DFT results

At the r²SCAN+rVV10 level, GeH4 on Ge(100)-(2×1) bearing an OH–H pair on every dimer in the same-side (non-alternating) arrangement along the row (molecular adsorption, coverage 0.78 nm⁻²) shows a closest-contact distance between adsorbate Ge and surface O atoms not bonded to each other of 3.07 Å and a maximum change in Ge–H bond length upon adsorption of 0.007 Å.